[HSE] Ta2SnO6 (C2/m), (110) surface, 7.1 Å film: VBM depth below vacuum = 6.3 eV
[r²SCAN] Zr4Nb2C3N3 (C2/m), Hf substituting for Zr, 1 in 12: density of states N(E) averaged over approximately EF ± 0.4 eV = 0.247 states/eV per atom
[mTASK] Ge3Te4 (C2/m): density of states N(E) averaged over approximately EF ± 0.4 eV = 0.342 states/eV per atom
[r²SCAN] MgGa2SnN4 (Pm), neutral Ga monovacancy (site 2 of 2), 32-site supercell: total magnetization of the cell = 3 μ_B, largest atomic spin magnetic moment = 0.689 μ_B